Calculated properties

Task: estimate the HSE06 on r2SCAN geometries result for an O atom (bonded to 1 In and 2 Ga; 2.62 Å from the defect) at interstitial H (charge -1; as a hydroxyl; nearest metals Ga at 2.3 Å, Zn at 2.5 Å, In at 2.6 Å, Ga at 3.1 Å and In at 3.1 Å) in amorphous In-Ga-Zn-O (In:Ga:Zn = 2:3:1) (remark: such values missed their lab check; a learned potential made the glass; metals trap two of the electrons, and in HSE06 such forms are almost never as stable as charge +1; includes a lasting rearrangement of the glass).
Answer: ¹⁷O NMR quadrupolar coupling parameter C_Q 6.12 MHz

Task: estimate the HSE06 on r2SCAN geometries result for an O atom (bonded to 1 In and 2 Ga; 3.41 Å from the defect) at interstitial H (charge -1; as H on metal; nearest metals In at 1.7 Å, In at 2.3 Å, Ga at 3.0 Å, In at 3.1 Å and Ga at 3.1 Å) in a-In-Ga-O (cation ratio In:Ga = 1:2) (remark: such values missed their lab check; a learned potential made the glass; usually not the lowest form at this charge).
Answer: ¹⁷O NMR quadrupolar coupling parameter C_Q 6.27 MHz

Q: What does r2SCAN with semicore states give for an O atom (bonded to 3 Ga and 1 Zn at 1.87 to 2.23 Å) in amorphous Ga-Zn oxide (Ga:Zn = 1:2) (defect-free, quenched sample 6) (remark: such values missed their lab check; a learned potential made the glass)?
A: The ¹⁷O NMR quadrupolar coupling parameter C_Q is 3.60 MHz.

Task: estimate the r2SCAN with semicore states result for an O atom (bonded to 3 Ga at 1.78 to 1.92 Å) in a-Ga-Zn-O (cation ratio Ga:Zn = 5:1) (undefected host, quenched structure no. 5) (remark: such values missed their lab check; a learned potential made the glass).
Answer: ¹⁷O NMR quadrupolar coupling parameter C_Q 4.53 MHz